Calculated properties

crystal & case & functional & remark & thermodynamic transition level ε(+2/+1) relative to the valence band maximum of amorphous HfO₂ [eV] \\
\hline
oxygen-vacancy–nitrogen complex near the interface of an amorphous HfO₂ film on amorphous SiO₂ & 5.5 Å from interface 1 on the amorphous HfO₂ side & HISS & one site in one model; a metastable level in HSE06; includes a wider rearrangement of the stack; the same calculation in HSE06 missed its lab check & 2.82 \\
V_O near the a-HfO₂/a-Al₂O₃ interface & 0.1 Å from interface 1 on the amorphous Al₂O₃ side & HSE06 & one site in one model; one charge is only metastable; the glass itself may hold the carrier; the defect moves or rebonds away from this site; a nearby site is lower; a lower state of another sort isn't counted; a lower structure may be missing; this method missed its lab check & 5.86 \\